compound & case & method & remark & change in spin moment of the ferromagnetic slab upon adsorption [μB per molecule] \\
\hline
clean cobalt (0001) surface & ordered monolayer of the phosphonic acid C8H19O3P (R-PO(OH)2 → RPO3H* + ½ H2, R = octyl), coverage 3.17 molecules nm⁻², 1 per surface cell & r²SCAN+rVV10 on rev-vdW-DF2 geometries & not checked against measurements; uncertain by about 0.2 μB & 0.4 \\